RPBE gives Cu diffusion along the (10-13)[1-210] symmetric tilt grain boundary in hcp Ru (remark: the same calculation in r2SCAN missed its lab check) a migration energy of the substitutional copper–ruthenium vacancy complex along [1-210] of 1.13 eV and a migration energy of the substitutional copper–ruthenium vacancy complex along [30-3-2] of 2.79 eV.
transition-state theory on r2SCAN+rVV10 predicts that the reaction [C4H7O2]* + Ru(tmm)(CO)3 → [C4H7O2]Ru(tmm)(CO)2* + CO (Ru(tmm)(CO)3 = tricarbonyl(trimethylenemethane)ruthenium) at a full inhibitor layer of butanoic acid (bound by nPrCOOH + OH* → C4H7O2* + H2O; 3.4 per nm²), less one molecule per cell, on a-SiO2 (4.1 OH/nm²) (1.45 nm² surface unit cell, gas-phase pressure of 10 Pa) (remark: not checked against measurements; an unconfirmed saddle; one patch of a glass that a learned potential made; the slab has a lower form; with estimated vibrations) has a log10(ν / s⁻¹) of the reaction out of the adsorbed state at 250 °C of 12.1 and a log10 k_fwd (k_fwd in s⁻¹, adsorbed reactant) at 250 °C of -4.3.
scalar-relativistic PBE0 predicts that an isolated pair of neutral K and Ge atoms (lowest electronic state found, relative to the separate atoms) (remark: not checked against measurements) has a V(r = 0.5 Å) of 1155.0 eV, a V(r = 0.6 Å) of 625.2 eV, a V(r = 0.7 Å) of 370.0 eV, a V(r = 0.8 Å) of 235.7 eV, a V(r = 0.9 Å) of 156.5 eV and a V(r = 1 Å) of 105.0 eV.
r2SCAN+rVV10 gives an unsupported (110) nanosheet comprising 8 cationic layers of m-Hf0.5Zr0.5O2 (P21/c) (alternating Hf and Zr planes, -1.5% biaxial strain, clean surfaces) (remark: the same calculation in HSE06 missed its lab check; the k-mesh can miss a band edge) an ionisation energy I from bulk E_v at the face with higher E_vac of 6.27 eV and an E_vac − E_VBM(bulk) on the side with the lower vacuum level of 6.22 eV.
ωB97M-V/C-PCM//B3LYP-D4 predicts that the aqueous cleavage of the Ga-O bond of Ga(OH)2(H2O)-OZn(OH)(H2O)2 (a cluster model of an oxide of In, Ga, Zn or Sn, such as IGZO or ITO) by oxalic acid (3 additional explicit water molecules, 1 M etchant, pathway in which the metal first binds the incoming group) (remark: this method missed its lab check; the change with temperature is unreliable; rough, as its top isn't a saddle; the metal has fewer neighbors than in many solids, so may react far more easily than its film; the metal may hold too few waters; ωB97M-V's barriers on metals are below measured ones; forms with a further bridge, which can be much lower, were left out) has a common logarithm of the transition-state theory (TST) rate per bond per second in 1 molar etchant at 80 °C of 7.3.
r2SCAN+rVV10 gives the reaction Al(CO)2* + 3 F* → Al vacancy + AlF3(CO)2(g) at a top Al atom (originally bonded to 5 F) on 5-fold site of α-AlF3(01-12) (1.92 nm² slab cell) (remark: not checked against measurements; a state may be metastable) an E_des of the etch product of 3.85 eV.
RPBE on rescaled rev-vdW-DF2 geometries gives O in place of one Ta atom 4.2 Å below the Si-terminated TaSi2(10-12) surface (O relaxes off the site) (remark: the same calculation in rev-vdW-DF2 missed its lab check on pure metals) a formation energy of substitutional O on the Ta site relative to H2O(g) − H2(g) and Ta(s) of 4.32 eV.
rev-vdW-DF2 gives Rh(acac)(CO)2 adsorbed on Al/Rh-terminated RhAl(110) (acac: acetylacetonate) a d_min(Rh–Al), adsorbate Rh to surface Al of 2.41 Å, a minimum Rh(ads)-Rh(surf) bond distance of 2.72 Å, a d_min(C–Rh), adsorbate C to surface Rh of 1.97 Å, a d_min(O–Al), adsorbate O to surface Al of 1.94 Å, a longest C-C bond length in the adsorbate of 1.51 Å and a longest Rh-O bond length in the adsorbate of 2.25 Å.